DFT results

[r²SCAN] tetragonal BaZnIn2Al (space group I-4m2): 5d-projected local density of states at the Fermi level per eV per barium atom = 0.38, 3d-projected local density of states at the Fermi level per eV per zinc atom = 0.010, 5s-projected local density of states at the Fermi level per eV per indium atom = 0.025, 5p-projected local density of states at the Fermi level per eV per indium atom = 0.44, 3p-projected local density of states at the Fermi level per eV per aluminum atom = 0.25
[r²SCAN] CeRhGa (space group Pnma): 5d-projected local density of states at the Fermi level per eV per cerium atom = 0.62, 4f-projected local density of states at the Fermi level per eV per cerium atom = 2.37, 4d-projected local density of states at the Fermi level per eV per rhodium atom = 0.32, 4s-projected local density of states at the Fermi level per eV per gallium atom = 0.029, 4p-projected local density of states at the Fermi level per eV per gallium atom = 0.43
[r²SCAN] NiPd2Te2 (space group Ibam): 3d-projected local density of states at the Fermi level per eV per nickel atom = 0.64, 4d-projected local density of states at the Fermi level per eV per palladium atom = 0.35, 5s-projected local density of states at the Fermi level per eV per tellurium atom = 0.038, 5p-projected local density of states at the Fermi level per eV per tellurium atom = 0.51
[r²SCAN] Sr2CaMg2 (space group P4/mbm): 4d-projected local density of states at the Fermi level per eV per strontium atom = 1.17, 3d-projected local density of states at the Fermi level per eV per calcium atom = 0.64